Calculated properties

rev-vdW-DF2 gives the transition state for diffusion of F into the Mo(110) surface (the most weakly bound atom of an adsorbed layer of 5.3 F atoms/nm² (3 per cell), with the others left on the surface, between its most stable site on the surface and that 2.15 to 4.3 Å deep) (remark: the saddle leads to a state with another adatom moved) a height of F above the clean surface's top atoms of -1.99 Å, a distance from F to the nearest Mo of 1.99 Å, a distance from F to the nearest other F of the layer of 3.62 Å and a Bader charge of F of -0.81 e.